1. orthorhombic RbSc₂F₇ [Cmmm]: r2SCAN meta-GGA average electron effective mass 2.51 m_0
2. rhombohedral ordered Sc₀.₂₅In₀.₅Al₀.₂₅N [R3m]: r2SCAN meta-GGA average electron effective mass 0.44 m_0
3. monoclinic CaMnCl₄ [P2/m]: HSE06 hybrid DFT (remark: doubtful) average electron effective mass 1.09 m_0
4. Cu2C2N2SeS [Pm]: HSE06 hybrid DFT average electron effective mass 0.49 m_0